First-principles data

Ca2Pd3GaGe4 (P-4m2) by r2SCAN => size of the Ga NMR quadrupolar coupling C_Q 13.9 MHz, maximum gallium nuclear quadrupole resonance (NQR) frequency 6.95 MHz